DFT results

Within rev-vdW-DF2, RuOCp adsorbed on Ru(10-15) is found to have a net atoms-in-molecules (AIM) charge of the adsorbate of -0.62 e, a work-function difference between the surface with and without the adsorbate, one adsorbate per 1.35 nm² of -0.40 eV and an upper end of the adsorbate's harmonic vibrational spectrum of 3117 cm^-1.